BaCa3Co2N2Na2 [Fmmm]
functional: r2SCAN-L
remark: doubtful: it includes the strain energy of another functional's geometry
mixing energy relative to Ba2CoNaN and Ca2CoNaN in the P4/mmm structure: 36.54 meV/atom

BaCaCoNNa [Imma]
functional: DFT-r2SCAN
remark: doubtful: the cell and its end members may not have kept one structure
mixing energy relative to Ba2CoNaN and Ca2CoNaN in the P4/mmm structure: 51.83 meV/atom

Ba3CaCo2N2Na2 [Fmmm]
functional: SevenNet-0 (machine-learned potential)
remark: doubtful: the cell and its end members may not have kept one structure
mixing energy relative to Ba2CoNaN and Ca2CoNaN in the P4/mmm structure: 23.15 meV/atom